First-principles data

crystal & space group & case & theory & EA [eV] \\
\hline
ilmenite CdSnO$_3$ & #148 & (11$\bar{2}$0) slab, 8.2 Å film & PBE & 5.5 \\
1T-PtSe$_2$ & #164 & nanosheet, 2 layers & PBE & 4.4 \\
Mg$_2$ZnCl$_6$ & #12 & nanosheet, 1 layer & PBE+D3(BJ) & 3.0 \\
Ga$_4$AlAs$_5$ & #82 & (100) slab, 18.0 Å film & HSE06@PBE & 3.8 \\